Computed values

DFT (r2SCAN) run on Pt4CaGe12 in Im-3, #204 finished: calculated density = 8.66 g/cm3, decomposition energy (negative if stable) = 45 meV/atom, atomization energy per atom = 4.52 eV per atom, Fermi-level density of states = 0.47 per eV per atom
rev-vdW-DF2 run on BiKO2 in C2/c, #15 finished: calculated density = 6.15 g/cm3, decomposition energy (negative if stable) = -42 meV/atom
DFT (r2SCAN) run on LiHF2 (lithium bifluoride) in R-3m, #166 finished: calculated density = 2.30 g/cm3, decomposition energy (negative if stable) = -34 meV/atom, atomization energy per atom = 3.88 eV per atom [lab value: density 2.22 g/cm³]
DFT (r2SCAN) run on Ba3(BO3)(PO4) in P63mc finished: calculated density = 4.83 g/cm3, decomposition energy (negative if stable) = 29 meV/atom, atomization energy per atom = 6.03 eV per atom [lab value: density 4.883 g/cm³ (hexagonal, calculated from X-ray cell)]
DFT (r2SCAN) run on Cu2Si3P5 in Cm finished: calculated density = 3.43 g/cm3, decomposition energy (negative if stable) = 39 meV/atom, atomization energy per atom = 4.10 eV per atom, Fermi-level density of states = 0.19 per eV per atom
DFT (r2SCAN) run on CdGeP2O8 in C2/m, #12 finished: calculated density = 4.56 g/cm3, decomposition energy (negative if stable) = 8 meV/atom, atomization energy per atom = 4.98 eV per atom
DFT-PBE run on IrTiSc in Pnma, #62 finished: calculated density = 8.59 g/cm3, decomposition energy (negative if stable) = -35 meV/atom, atomization energy per atom = 6.36 eV per atom, Fermi-level density of states = 1.00 per eV per atom
DFT (r2SCAN) run on ScLiAs in Pnma, #62, no spin finished: calculated density = 4.10 g/cm3, atomization energy per atom = 3.89 eV per atom, Fermi-level density of states = 0.76 per eV per atom
r2SCAN+rVV10 run on RbReO2Cl4 in Cm, no spin finished: calculated density = 3.78 g/cm3, atomization energy per atom = 3.93 eV per atom
DFT (r2SCAN) run on CoZr2P in Pmmn, #59 finished: calculated density = 6.84 g/cm3, decomposition energy (negative if stable) = -5 meV/atom, atomization energy per atom = 5.85 eV per atom, Fermi-level density of states = 0.52 per eV per atom
rev-vdW-DF2 run on SeS2 (selenium disulfide) in R-3m, #166 finished: calculated density = 3.69 g/cm3, decomposition energy (negative if stable) = 210 meV/atom
r2SCAN+rVV10 run on K2MoO3S in C2/m finished: calculated density = 3.05 g/cm3, decomposition energy (negative if stable) = -3 meV/atom, atomization energy per atom = 4.79 eV per atom